DFT results

| Formula | System | Functional | Remark | Result |
|---|---|---|---|---|
| 4H-SiC(000-1):H (1 H per top C) | etch step (*Si)3CH + CH3(g) → (*Si)3C• + CH4(g) (CH3• taking H), A_cell = 0.98 nm² | rev-vdW-DF2//r2SCAN+rVV10 | not checked against measurements; on the hexagonally stacked one of this polytype's two terraces | reactant adsorption energy (negative if bound) -0.13 eV; overall reaction energy (isolated reactants to isolated products) -0.37 eV; ΔE_rxn from isolated reactants to adsorbed products (before desorption) -0.52 eV; desorption energy E_des of the volatile product 0.15 eV |
| hydroxylated bixbyite In2O3(111) (3.4 bridging OH nm⁻²) | reaction O-H* + SnI4 → O-SnI3* + HI (first ligand exchange), in-plane supercell area 1.78 nm² | HSE06-D3(BJ)//r2SCAN+rVV10 | not checked against measurements | adsorption energy before reaction (negative if bound) -2.11 eV; reaction energy ΔE, separated reactants → separated products -0.07 eV; E(separated products, best site found) − E(separated reactants) -0.55 eV; energy of reaction from isolated reactants to adsorbed products, before any product desorbs -0.57 eV; energy of desorption of the gaseous product 0.50 eV |
| Si(100)-(2×1), with one F on each dimer atom | etch step F2(g) → 2 F (together on the site's own Sn), with the surface's Si-Sn parted, and Si-F formed, and Sn-F parted (the first reaction of F2 near the Sn-Si dimer bond of (*Si)2(*SiF)SnF; Sn in place of the reacting Si atom), 1.18 nm² cell | RPBE//r2SCAN+rVV10 | not checked against measurements | reactant adsorption energy (negative if bound) 0.16 eV; product energy minus the sum of the isolated reactant energies -5.49 eV |
| TiN(100) surface, no adsorbates or surface termination groups | reaction SiHCl3 → SiHCl2* + Cl* (dissociative adsorption), in-plane supercell area 1.16 nm² | RPBE//r2SCAN+rVV10 | not checked against measurements | adsorption energy before reaction (negative if bound) -0.21 eV; reaction energy with the separated reactants as the zero of energy, to the product -0.35 eV; E_rxn at the most stable site found (product vs. separated reactants) -0.98 eV |